Calculated properties

Compound, Symmetry, Theory, Re εr at 633 nm wavelength, "Optical dielectric constant (imaginary part, 633 nm)"
Ca2Ba3Sb4, No. 12, r2SCAN+rVV10, 15, 5.2
CuAg5Au2, Pbam, r²SCAN, -14, 2.2
Y2RhSe, Cmcm, r²SCAN, 3.4, 15
BaSrPdGa, R3m, r2SCAN+rVV10, -6.6, 8.5
Cu2NpLiP2, No. 164, r²SCAN, 10, 15
Zr3TaC4, Cmmm, r²SCAN, 9.8, 10
Ti2Ir5Ge, Pbam, r²SCAN, 27, 32
LaGe2, No. 65, r²SCAN, -1.5, 14
Ag5Ca6Sb, No. 71, r²SCAN, -4.1, 11
Zn4Ag2Ba, No. 139, r²SCAN, -3.8, 24
Ag3RhLa4, No. 123, r²SCAN, 1.8, 13
AlGaFe2, No. 139, r²SCAN, 1.3, 16
ScV2Al4, I4/mmm, r²SCAN, 8.1, 23
Al3RhSc3Si2, No. 189, r²SCAN, 10, 22
Y2Ir4CuGe3, P-4m2, r²SCAN, -3.2, 24
Zr4ON3, No. 65, r²SCAN, -19, 11
Pd3Mg2Ca3, No. 193, r²SCAN, -12, 7.9
Ni5SiSb, No. 123, r²SCAN, -7.2, 17
Zn2Pt9Mg, No. 123, r²SCAN, -6.8, 26
CuNb2As, No. 11, r²SCAN, 4.6, 23
Ni4CuSb, C2/m, r²SCAN, -5.0, 14
AlNi2P, No. 14, r²SCAN, 1.7, 21
Pt4Ca2Ge3, No. 64, r²SCAN, -6.4, 15
Zr2AuZn2, P4/mbm, r²SCAN, 1.2, 24
NiTaGe, No. 129, r²SCAN, 4.7, 20
AlGa9Sc2, No. 123, r²SCAN, -30, 36
GaAg2MgSr, No. 44, r²SCAN, -14, 11
Ni5BaGe3, No. 63, r²SCAN, -5.9, 16
BiGaAu2, No. 12, r²SCAN, -23, 20
Sr2Rh3IrGe4, P-4m2, r²SCAN, 2.3, 15
IrYP, No. 194, r²SCAN, -2.5, 9.4
Ru2Mg3Y4, No. 10, r²SCAN, -3.7, 17